Simulation summary

## Sb₄O₆I (space group C2/m)
r²SCAN+rVV10 results
mean Bader charge on antimony atoms: 2.00 e
mean Bader charge on oxygen atoms: -1.27 e
mean Bader charge on iodine atoms: -0.38 e

## CaMn₂PuO₆ (space group Cm)
r²SCAN+U results
mean Bader charge on calcium atoms: 1.61 e
mean Bader charge on manganese atoms: 1.86 e
mean Bader charge on plutonium atoms: 2.32 e
mean Bader charge on oxygen atoms: -1.27 e

## BaVN₂ (space group Cmce)
r²SCAN results
mean Bader charge on barium atoms: 1.42 e
mean Bader charge on vanadium atoms: 1.72 e
mean Bader charge on nitrogen atoms: -1.57 e

## Rb₃NiO₂ (space group P4₁2₁2)
r²SCAN results
mean Bader charge on rubidium atoms: 0.78 e
mean Bader charge on nickel atoms: 0.29 e
mean Bader charge on oxygen atoms: -1.32 e

## Ag3TiF8 (space group C222)
r²SCAN results
mean Bader charge on silver atoms: 0.99 e
mean Bader charge on titanium atoms: 2.53 e
mean Bader charge on fluorine atoms: -0.69 e

## Pr₂Zn₅Pb (space group Cmcm)
r²SCAN results
mean Bader charge on praseodymium atoms: 1.45 e
mean Bader charge on zinc atoms: -0.34 e
mean Bader charge on lead atoms: -1.18 e

## RbAg₂CuBr₄ (space group Pmn2₁)
r²SCAN+rVV10 results
mean Bader charge on rubidium atoms: 0.84 e
mean Bader charge on silver atoms: 0.47 e
mean Bader charge on copper atoms: 0.53 e
mean Bader charge on bromine atoms: -0.58 e

## Zr₂Rh₂Ga (space group Immm)
r²SCAN results
mean Bader charge on zirconium atoms: 1.56 e
mean Bader charge on rhodium atoms: -1.54 e
mean Bader charge on gallium atoms: -0.05 e